First-principles data

We ran DD-PBE0 on HSE06 geometries on Ni on Ga's site in beta-Ga2O3 (space group C2/m) (charge -1, spin 1, on the Ga site with 6 O at a mean 2.00 Å, about Cs symmetry, nucleus: Ga with 6 O at 1.95 to 2.09 Å, 3.06 Å from the atom with the most spin, mean of 2 alike) and found that its quadrupole coupling eQVzz/h of ⁶⁹Ga is 12.5 MHz and its net spin on the atom (in its Voronoi cell) is -0.001 electrons.
We ran PBE0-D3(BJ) on gaseous Mg(NMe2)2 and found that its dipole moment is 0.03 D, its HOMO energy is -5.43 eV, its calculated HOMO-LUMO gap is 4.47 eV, its zero-point energy is 424.4 kJ/mol, its standard entropy at 298 K is 411 J/(mol K) and its harmonic wavenumber of the strongest infrared band is 2933 cm-1.
When the fragmentation of gaseous SbF2Br⁺ to SbFBr⁺ and a neutral F atom is calculated with ωB97M-V//ωB97X-D3(BJ) (remark: not checked against measurements), the dissociation energy at 0 K is 2.49 eV.
When anatase TiO2 with 1 Sc for Ti and 1 interstitial Li in 8 formula units (lowest arrangement found, stress-free) is calculated with PBEsol (remark: the same calculation in r2SCAN+rVV10 missed its lab check; these methods wrongly put other TiO2 phases below rutile), the energy relative to the rutile phase is -81.4 meV per formula unit.
When polar orthorhombic (Pca21) Hf0.5Zr0.5O2 with La on 3.12% of the cation sites, Sc on 3.12% of the cation sites and compensating vacancies on 1.56% of the O sites (stress-free, one quasi-random Hf15Zr15LaScO63 cell, uniform polarization reversal through the tetragonal structure) is calculated with r2SCAN+rVV10 (remark: the tetragonal structure is distorted), the volume per cation site (at the transition state) is 33.91 Å³ and the calculated band gap (at the transition state) is 4.32 eV.
We ran r2SCAN on an In atom (bonded to 5 O at 2.05 to 2.32 Å) in In-Ga-Zn oxide (amorphous, 1:1:2 metal atomic ratio) (quenched structure 6, no defects) (remark: such values missed their lab check, which had only other elements; a learned potential made the glass) and found that its quadrupole coupling C_Q of ¹¹⁵In is 316 MHz and its field-gradient asymmetry η is 0.30.
When the gas-phase dissociative electron attachment e⁻ + ZnEt(OSiH3) → Zn(OSiH3)⁻ + C2H5 is calculated with CCSD(T)//ωB97X-D3(BJ) (remark: not checked against measurements), the thermochemical threshold energy at 0 K is 1.03 eV.
We ran harmonic transition-state theory on optB88-vdW//rev-vdW-DF2 on Cl atom transfer from adsorbed Nb(CH3)2Cl to the Si-terminated NbSi2(10-12) surface, leaving Nb(CH3)2* (remark: the same calculation in rev-vdW-DF2 missed its lab check on barriers; the surface itself rearranges) and found that its log10 of the forward rate constant in s⁻¹ (200 °C) is 6.4, its log10 of the forward rate constant in s⁻¹ (300 °C) is 7.7 and its log10 of the forward rate constant in s⁻¹ (400 °C) is 8.6.
We ran LAK ΔSCF on r2SCAN geometries on an O atom (of a hydroxyl; neighbours Zn at 2.01 Å (which has 4 O), Zn at 2.06 Å (5 O), In at 2.45 Å (6 O); H at 0.975 Å; 0.98 Å from the defect) at interstitial H (charge -1; as a hydroxyl; nearest metals Ga at 2.4 Å, Zn at 2.5 Å, Zn at 2.5 Å, In at 2.6 Å and In at 3.1 Å) in InGaZnO4 (amorphous, low density, 5.24 g/cm³) (remark: a learned potential made the glass; metals trap two of the electrons, and in HSE06 such forms are almost never as stable as charge +1; includes a lasting rearrangement of the glass; without the cell's charged background, about 0.2 eV higher per unit of positive charge) and found that its core-level O 1s binding-energy shift (relative to its element's mean in the defect-free film) is 0.69 eV.
We ran rev-vdW-DF2 on the elementary step CH2C(CH)OH* + * → CH2C(CH)O* + H* on Ru(10-11) (remark: this method missed its lab check) and found that its activation barrier from the adsorbed reactant is 0.80 eV.
We ran transition-state theory on r2SCAN+rVV10 on the reaction OH* + aniline → NHPh* + H2O on O-covered TiN(111) (1 ML O in the sites the next N layer would occupy), 1/3 of the O carrying H (cell footprint 0.93 nm², gas pressure set to 10 Pa) (remark: this method missed its lab check on sticking probabilities) and found that its Arrhenius activation energy of the reaction from the adsorbed state (250 °C) is 3.34 eV, its log10 of the prefactor of the reaction from the adsorbed state in s⁻¹ (250 °C) is 12.2, its log10 of the rate constant of the reaction from the adsorbed state in s⁻¹ (250 °C) is -20.0, its log10 of the reverse rate constant in s⁻¹ (250 °C) is -6.2 and its log10 of the reaction probability per collision (250 °C) is -29.4.
When an isolated pair of neutral Cr and Br atoms (lowest electronic state found, relative to the separate atoms) is calculated with scalar-relativistic Hartree-Fock (remark: not checked against measurements), the interaction energy (0.25 Å apart) is 8866.8 eV, the interaction energy (0.3 Å apart) is 5805.7 eV, the interaction energy (0.35 Å apart) is 4015.1 eV, the interaction energy (0.4 Å apart) is 2726.1 eV, the interaction energy (0.45 Å apart) is 1908.4 eV and the interaction energy (0.5 Å apart) is 1381.7 eV.
When the gas-phase dissociative ionization e⁻ + ReO3Cl → ReO3⁺ + Cl + 2 e⁻ is calculated with B2GP-PLYP-D3(BJ)//ωB97X-D3(BJ) (remark: not checked against measurements), the thermochemical threshold energy at 0 K is 14.57 eV.
We ran transition-state theory with Eckart tunneling on ωB97M-V//ωB97X-D3(BJ) on the gas-phase abstraction reaction of SiHCl3 with SiH3 to give SiHCl2 and SiH3Cl and found that its log10 of the rate constant in cm³ molecule⁻¹ s⁻¹ (100 °C, high-pressure limit) is -24.7, its log10 of the rate constant in cm³ molecule⁻¹ s⁻¹ (200 °C, high-pressure limit) is -22.2, its log10 of the rate constant in cm³ molecule⁻¹ s⁻¹ (300 °C, high-pressure limit) is -20.6 and its log10 of the rate constant in cm³ molecule⁻¹ s⁻¹ (400 °C, high-pressure limit) is -19.5.
When the gas-phase ion-pair formation e⁻ + SiMeF3 → SiF3⁻ + CH3⁺ + e⁻ is calculated with CCSD(T)//ωB97X-D3(BJ) (remark: not checked against measurements), the thermochemical threshold energy at 0 K is 11.79 eV.
We ran rev-vdW-DF2//r2SCAN+rVV10 on the reaction O-[C3H9Si]* + CoCp2 → O-Co(C5H5)* + [C3H9Si]C5H5 (CoCp2 = bis(cyclopentadienyl)cobalt) at a full inhibitor layer of (dimethylamino)trimethylsilane (bound by SiMe3(NMe2) + H* → SiC3H9* + C2H7N; 0.7 per nm²) on methylated amorphous SiO2 with 2.8 × 10¹⁴ Si-CH3/cm² and 1.4 × 10¹⁴ OH/cm² (SiOCH model) (cell footprint 1.45 nm²) (remark: not checked against measurements; one patch of a glass that a learned potential made; the slab may have a lower form) and found that its reaction energy (from the separated reactants to the adsorbed products) is 1.36 eV.
We ran r2SCAN on In at the bcc Mo Σ5 (210)[001] symmetric tilt GB (most stable solute configuration, Γ = 1/0.89 atoms/nm²) and found that its shortest In-Mo distance from the solute is 2.88 Å, its Bader charge of the In solute is -0.05 e and its Voronoi volume of the In solute is 19.3 Å³.
When CHCHCHCCH* → CHCHCH* + CHC* on Si-terminated TaSi2(10-12) is calculated with r2SCAN+rVV10//rev-vdW-DF2 (remark: not checked against measurements), the reaction energy (each species adsorbed separately) is -1.02 eV.
We ran scalar-relativistic MP2 on an isolated pair of neutral Be and Na atoms (lowest electronic state found, relative to the separate atoms) (remark: not checked against measurements) and found that its interaction energy (2 Å apart) is 1.246 eV, its interaction energy (2.2 Å apart) is 0.571 eV, its interaction energy (2.4 Å apart) is 0.207 eV and its interaction energy (2.6 Å apart) is 0.038 eV.
We ran r2SCAN on an O atom (bonded to 2 In and 1 Zn; 3.44 Å from the defect) at an O vacancy (charge +2; the missing O was bonded to 1 In and 3 Zn; nearest metals Zn at 1.8 Å, Zn at 2.7 Å, In at 3.1 Å, Zn at 3.5 Å and Ga at 3.6 Å) in amorphous In-Ga-Zn oxide (In:Ga:Zn = 2:1:2) (remark: not checked against measurements; a learned potential made the glass; includes a lasting rearrangement of the glass; without the cell's charged background, about 0.2 eV higher per unit of positive charge; with the core hole its sign may differ) and found that its initial-state O 1s binding-energy shift (relative to its element's mean in the defect-free film) is -0.40 eV and its initial-state O 1s binding-energy shift (relative to the same atom without the defect) is -0.18 eV.
When an In atom (neighbours O at 2.00, 2.10, 2.12 and 2.21 Å; H at 1.96 Å; nearest metal In at 3.05 Å; 1.96 Å from the defect) at an O vacancy holding one H (charge +1; as H on metal; the missing O was bonded to 4 In; nearest metals In at 2.2 Å, In at 2.2 Å, In at 2.3 Å, In at 2.3 Å and In at 3.4 Å) in In-Ga-Zn oxide (amorphous, 10:1:1 metal atomic ratio) is calculated with LAK ΔSCF on r2SCAN geometries (remark: not checked against measurements; a learned potential made the glass; without the cell's charged background, about 0.2 eV higher per unit of positive charge), the core-level In 3d binding-energy shift (relative to its element's mean in the defect-free film) is 0.23 eV.
When a Co_i center in 2H-WSe2 is calculated with DD-RSH-CAM, the distance from the Co atom to its nearest neighbour, Se (charge +2) is 2.33 Å, the distance from the Co atom to its nearest neighbour, Se (charge +1) is 2.31 Å and the distance from the Co atom to its nearest neighbour, Se (charge 0) is 2.30 Å.
When diffusion of interstitial oxygen in GaAs (path: the lowest for long-range travel, charge 0) is calculated with PBEsol (remark: the same calculation in r2SCAN missed its lab check), the migration volume (positive if pressure raises the barrier) is 0.6 Å³, the slope of the migration barrier with tensile biaxial strain in the (001) plane (minimum over orientations) is -19 meV/%, the slope of the migration barrier with tensile biaxial strain in the (001) plane (maximum over orientations) is 30 meV/%, the slope of the migration barrier with tensile strain under uniaxial stress along [110] (minimum over orientations) is -9 meV/% and the slope of the migration barrier with tensile strain under uniaxial stress along [110] (maximum over orientations) is 33 meV/%.
We ran ωB97M-V//ωB97X-D3(BJ) on the gas-phase dissociation P(tBu)Cl2⁺ → P(tBu)Cl⁺ + Cl (remark: not checked against measurements) and found that its dissociation energy at 0 K is 2.53 eV.